Simulation summary

bilayer of H-MoSeTe (Se-Mo-Te from the bottom) on H-MoSeTe (Te-Mo-Se from the bottom) in AbA AcA stacking, stacking notation starts at the bottom, capitals mark anions by r²SCAN+rVV10 (remark: not checked against measurements) → energy relative to AbA BaB stacking 80.12 meV per unit cell, interlayer spacing between the facing atomic planes 3.809 Å